Simulation summary

Compound & Space group & Case & Method & Calculated energy gap [eV] \\
\hline
PdSi2 & Pnnm & - & HISS & 0.00 \\
Co1 Ni4 Pd1 & P3m1 & (11-20)-oriented surface, 3.8 Å thick film & PBEsol+DMFT & 0.00 \\